DFT results

Formula	Case	Theory	Result
4H-silicon carbide	K(C), on the 2b site with 4 Si neighbours at a mean 1.88 Å	r²SCAN	distance between K and its nearest neighbor Si in the +5 charge state 2.55 Å; displacement of K from the lattice site in charge state +5 0.06 Å; distance between K and its nearest neighbor Si in the +4 charge state 2.59 Å; displacement of K from the lattice site in charge state +4 0.03 Å; distance between K and its nearest neighbor Si in the +2 charge state 2.64 Å; displacement of K from the lattice site in charge state +2 0.05 Å
zinc-blende GeSi	K(Ge)	DD-RSH-CAM	distance between K and its nearest neighbor Si in the -1 charge state 2.77 Å; displacement of K from the lattice site in charge state -1 1.40 Å